Calculated properties

According to GGA-PBEsol, vacancy-mediated Zr diffusion on the Ti sublattice in hcp titanium (path: the lowest for long-range travel) (remark: a rival form or path lies close; this method missed its lab check) has an energy barrier to migration with the cell volume changed hydrostatically by -1.5% of 0.611 eV, an energy barrier to migration with the cell volume changed hydrostatically by +1.5% of 0.632 eV, a migration energy at -2% biaxial strain in the (001) plane of 0.547 eV, a migration energy at +2% biaxial strain in the (001) plane of 0.672 eV and a diffusion barrier for the most favourable orientation under uniaxial [100] loading, strain +1% of 0.618 eV.
According to r²SCAN, Mg_i migration in ferroelectric orthorhombic hafnium dioxide (path: the lowest for long-range travel along one line, charge +2) (remark: not checked against measurements) has an energy barrier to migration with the cell volume changed hydrostatically by -1.5% of 2.321 eV, an energy barrier to migration with the cell volume changed hydrostatically by +1.5% of 2.395 eV, a migration energy at +2% biaxial strain in the (001) plane of 2.491 eV, an E_m under [100] uniaxial stress at -1% strain of 2.343 eV and an E_m under [100] uniaxial stress at +1% strain of 2.378 eV.